First-principles data

| Compound | Space group | Method | Compression modulus [GPa] |
|---|---|---|---|
| ordered Ga0.8Al0.2As | Imm2 | MACE-MPA-0 (machine-learned potential) | 68 |
| Y2Cu8Al3Ga | P-4m2 | SevenNet-l3i5 (machine-learned potential) | 111 |
| PtPdTe3S | P3m1 | rVV10 | 57 |
| Ba2Sr2SeTe3 | Cmmm | AM05 | 34 |